Simulation summary

DFT-r2SCAN gives Sc4FeZn3 [P4/mmm, #123] a softest optical mode frequency at q = 0 (negative if unstable) of 80.87 cm-1.
PET-OMat-S (machine-learned potential) gives ZrHf2SiC4 [R3m, #160] a softest optical mode frequency at q = 0 (negative if unstable) of 52.16 cm-1.
SevenNet-l3i5 (machine-learned potential) predicts that TaMoCr2C2 [Pm, #6] has a softest optical mode frequency at q = 0 (negative if unstable) of 96.15 cm-1.
PET-OMat-S (machine-learned potential) predicts that Ru3Co2NiAl2 [P4/mmm] has a softest optical mode frequency at q = 0 (negative if unstable) of 90.68 cm-1.
DFT-PBEsol predicts that Sc6Se5 [C2/m, #12] has a softest optical mode frequency at q = 0 (negative if unstable) of 74.96 cm-1.
PET-OMat-S (machine-learned potential) predicts that Fe7Ni [Cmmm, #65] has a softest optical mode frequency at q = 0 (negative if unstable) of 37.79 cm-1.
DFT-r2SCAN gives C13H11Br2N2Sb [Cm, #8] (at 4 GPa) a softest optical mode frequency at q = 0 (negative if unstable) of 65.57 cm-1, an average high-frequency dielectric constant of 4.135 and a mean long-wavelength refractive index of 2.033.
PET-OMat-S (machine-learned potential) predicts that Cr2Fe2PtNi3 [I4mm] has a softest optical mode frequency at q = 0 (negative if unstable) of 95.36 cm-1.
PET-OMAD-S (machine-learned potential) predicts that Sr3LaAg4 [R-3m] has a softest optical mode frequency at q = 0 (negative if unstable) of 50.53 cm-1.
MACE-MPA-0 (machine-learned potential) gives Hf5C4N [Immm, #71] a softest optical mode frequency at q = 0 (negative if unstable) of 104.9 cm-1.
DFT-PBEsol predicts that Ti2Au2AlIn [P-4m2] has a softest optical mode frequency at q = 0 (negative if unstable) of 89.68 cm-1.
SevenNet-l3i5 (machine-learned potential) gives Fe2CoPd8 [C2/m] a softest optical mode frequency at q = 0 (negative if unstable) of 60.36 cm-1.